{"formula": "La2FeSnS6", "sg": "Fm-3m", "xc": "MACE-MPA-0 (machine-learned potential)", "remark": "without LO-TO splitting", "highest-frequency Γ mode without LO–TO splitting [1/cm]": 329}
{"formula": "Al2CdNiBe2", "sg": "Pm", "case": "under 12 GPa", "xc": "GGA-PBE", "density of electronic states g(E) within roughly 0.4 eV on either side of the Fermi level [states/eV per atom]": 0.314}
{"formula": "IrHfCaSrO6", "sg": "I-4", "xc": "GGA-PBE", "density of electronic states g(E) within roughly 0.2 eV on either side of the Fermi level [states/eV per atom]": 0.406, "spin polarisation near the Fermi level [%]": -62.81, "largest local magnetic moment (spin contribution) [μ_B]": 0.567}
{"formula": "rock-salt nickel oxide", "xc": "WC", "remark": "not the ground state", "spin polarisation near the Fermi level [%]": 2.73}
{"formula": "W4S5Se3", "sg": "Cm", "case": "ordering with Cm symmetry, 45% of pairs unlike", "xc": "DFT-LDA", "remark": "doubtful: it includes the strain energy of another functional's geometry", "formation energy per atom [eV per atom]": -0.87}
{"formula": "B2NP", "sg": "P-6m2", "xc": "rev-vdW-DF2", "formation energy per atom [eV per atom]": 0.13}
{"formula": "cubic LaAlO3", "sg": "Pm-3m", "xc": "TPSS", "computed Eg [eV]": 3.47, "expt.": "LaAlO3 (amorphous): band gap = 5.6 eV"}
{"formula": "GaAlAs2", "sg": "P3m1", "xc": "GGA-PBE", "density ρ [g/cm³]": 4.327, "mean nearest-neighbor separation [Å]": 2.483, "lattice parameter a [Å]": 4.050, "lattice constant c [Å]": 13.32, "average distance from the As site to its 4 nearest neighbors [Å]": 2.486}